First-principles data

Crystal & System & Theory & Kinetic energy of the silicon atom's motion normal to the surface at 5.59 fs into the trajectory [eV] & Kinetic energy of the silicon atom's motion normal to the surface at 11.55 fs into the trajectory [eV] & Kinetic energy of the silicon atom's motion normal to the surface at 16.89 fs into the trajectory [eV] & Kinetic energy of the silicon atom's motion normal to the surface at 23.88 fs into the trajectory [eV] & Kinetic energy of the silicon atom's motion normal to the surface at 32.11 fs into the trajectory [eV] & Kinetic energy of the silicon atom's motion normal to the surface at 42.21 fs into the trajectory [eV] \\
\hline
bare 4H-SiC(11-20) & recoil ejection of Si from the surface, Si sitting 0.23 Å below the top atom, 3-fold coordinated to substrate C, one run after a 14.0 eV kick straight out along the normal, lateral cell area 1.07 nm², 0 K & r2SCAN molecular dynamics & 12.60 & 10.84 & 9.57 & 7.20 & 4.71 & 2.82 \\